First-principles data

tetragonal Ba$_2$BiNbO$_6$ (space group I4/m, no. 87)
functional: optB88-vdW
enthalpy of formation: -2.9 eV atom⁻¹

rhombohedral RuIr (space group R-3m, no. 166)
functional: DFT-r2SCAN
enthalpy of formation: 0.0 eV atom⁻¹

tetragonal SnCuO$_2$ (space group P4mm, no. 99)
functional: r2SCAN+D3(BJ)
enthalpy of formation: -0.9 eV atom⁻¹

monoclinic SnSi$_4$GeC$_4$ (space group Cm, no. 8)
functional: PET-OMAD-S (machine-learned potential)
enthalpy of formation: 0.2 eV atom⁻¹

monoclinic ordered Al$_{0.25}$Ga$_{0.75}$N (space group Cm, no. 8)
functional: DFT (LDA)
remark: doubtful: it includes the strain energy of another functional's geometry
enthalpy of formation: -1.0 eV atom⁻¹

orthorhombic ordered In$_{0.75}$Al$_{0.25}$P (space group Amm2, no. 38)
functional: DFT (LDA)
enthalpy of formation: -0.3 eV atom⁻¹

monoclinic Sn$_2$Ge$_2$TeSe$_3$ (space group Cm, no. 8)
functional: PET-OMat-S (machine-learned potential)
enthalpy of formation: -0.3 eV atom⁻¹

WMoSTeSe2 (space group Pm)
functional: PET-OMAD-S+D3(BJ) (machine-learned potential)
enthalpy of formation: -0.6 eV atom⁻¹